Simulation summary

Formula	System	Theory	Remark	Imaginary frequency of H with host atoms frozen, lowest of three modes [cm^-1]	H vibrational frequency (host atoms fixed, middle of three modes) [cm^-1]	Hydrogen vibrational wavenumber in the fixed host (highest of three modes) [cm^-1]
additional H atom in a-Ru70Ta30	in one cell, at the highest saddle of the easiest endless path, with nearby atoms Ru 1.70, Ru 1.76, Ta 1.98 Å away	r2SCAN	a learned potential made the glass	549	1246	1706